Computed values

crystal & case & theory & remark & ε(+3/+2) above the β-Ga$_{2}$O$_{3}$ valence band maximum [eV] & ε(+2/+1) above the β-Ga$_{2}$O$_{3}$ valence band maximum [eV] & ε(+1/0) above the β-Ga$_{2}$O$_{3}$ valence band maximum [eV] \\
\hline
N on O's site near the interface of amorphous Al2O3 on β-Ga2O3(-201) & 3.3 Å on the β-Ga$_{2}$O$_{3}$ side of interface 1 & HSE06 & one site in one model; a metastable level; this method missed its lab check & 0.83 & 2.22 & 1.23 \\